Simulation summary

compound & case & method & remark & result \\
\hline
the aqueous cleavage of the Si-Si bond of Si(SiH3)F2-SiH3 (a cluster model of silicon) by HO2⁻ (keeping its O-O bond) & 3 further explicit waters, etchant at 1 mol/L, associative path & DLPNO-CCSD(T)/CBS//B3LYP-D4 plus ωB97M-V/SMD solvation & this method missed its lab check; no saddle was found, so a constrained structure stands in for it & Gibbs energy of the first transition state relative to the separated reactants (Si-O forms, 25 °C) 21.9 kJ/mol \\
aqueous cleavage of the Si-O bond of Si(CH2Cl)(OH)2-OSiH3 (a cluster model of a low-k film or a silane's monolayer) by water & 3 further explicit waters, in pure water, associative path & PBE0-D3(BJ)/SMD//B3LYP-D4 & this method missed its lab check; in ωB97M-V/SMD it lies below a neighboring minimum, so is no barrier from that side & Gibbs energy of the first transition state relative to the separated reactants (Si-O forms and 2 H transfers, 25 °C) 80.9 kJ/mol; Gibbs energy of the second transition state relative to the separated reactants (H transfer, 25 °C) 77.7 kJ/mol; Gibbs energy of the third transition state relative to the separated reactants (Si-O breaks, 25 °C) 81.3 kJ/mol \\